1. InPd14Zr (space group P4/mmm, no. 123), neutral Pd vacancy (V_Pd) (site 1 of 5), 32-site supercell, all Δμ = 0 relative to the elemental phases: MS-PBEl (remark: doubtful: it includes the strain energy of another functional's geometry) formation energy 1.57 eV
2. In2Ga5Sb7 (space group P1), neutral Ga-on-In antisite (site 1 of 2), 28-atom cell: r2SCAN mean outward shift of the defect site's first shell of neighbours -0.132 Å, largest shift of a host atom 0.140 Å
3. HgAcO6I (space group P312, no. 149), neutral interstitial F (F_i), 27-atom simulation cell: B1WC theoretical widest gap near the Fermi level 2.521 eV, theoretical gap between filled and empty levels 0.000 eV
4. GaInScN3 (space group Cm, no. 8), Ti-for-Sc substitution (Ti_Sc) (site 1 of 2), substitution level 1/6: r2SCAN theoretical widest gap near the Fermi level 1.724 eV, theoretical gap between filled and empty levels 0.000 eV
5. Pd3S (space group Cmcm, no. 63): r2SCAN formation energy -0.29 eV per atom
6. UPS (1 0 0) (space group P4/nmm, no. 129), d_slab = 14.8 Å: PBEsol mean distance to the nearest neighbour 2.626 Å, distance between the film's outermost nuclei 13.22 Å, shortest distance between two atoms 2.532 Å
7. antifluorite Mg2Si (3 1 1), d_slab = 22.9 Å: HSE06 theoretical smallest direct gap 0.457 eV [expt.: bulk Mg2Si (Fm-3m): smallest direct gap = 2.17 eV]
8. TiNbMo2 (space group Fm-3m), neutral Ti-on-Nb antisite, 32-atom cell, from the pure elements: r2SCAN formation energy 0.27 eV
9. Al3Rh (space group P6_3/mmc, no. 194): HSE06 density of states within about 0.2 eV of the Fermi level 0.150 states/eV per atom
10. Sn4SSe7 (space group Cm): PBEsol theoretical band gap 0.64 eV
11. InYSe2 (11-20) (space group R3m, no. 160), d_slab = 6.1 Å: LDA ionization potential 4.67 eV
12. SrMg2Ti2O7 (space group Imm2), neutral Mg-on-Ti antisite, 24-atom cell, from the pure elements: HSE06 (remark: doubtful: it includes the strain energy of another functional's geometry) formation energy 6.98 eV